| formula | space group | functional | remark | result |
|---|---|---|---|---|
| Y2MgCaO8 | Cm | LDA | - | density of states within about 0.4 eV of the Fermi level 0.747 states/eV per atom |
| 2H-tantalum disulphide | - | rVV10 | - | density of states within about 0.4 eV of the Fermi level 0.641 states/eV per atom; energy relative to the Fmm2 structure -2.14 meV/atom |
| Al4In2N3P3 | Cm | optPBE-vdW | doubtful | density of states within about 0.4 eV of the Fermi level 0.037 states/eV per atom |
| AlAuAg | Amm2 | SCAN | - | density of states within about 0.4 eV of the Fermi level 0.231 states/eV per atom |
| Na6CuS4 | P63mc | r2SCAN | - | density of states within about 0.4 eV of the Fermi level 0.358 states/eV per atom; spin polarisation near the Fermi level -51.27 %; largest spin moment on one atom 0.401 μB |
| Sc4H11F | Cm | LDA | - | density of states within about 0.4 eV of the Fermi level 0.055 states/eV per atom |
| ordered Zr0.5Ti2.5O4 | Cmmm | OFR2 | - | density of states within about 0.4 eV of the Fermi level 0.387 states/eV per atom |
| Sn5SiGe6 | P3m1 | MS-B86bl | - | density of states within about 0.4 eV of the Fermi level 0.067 states/eV per atom |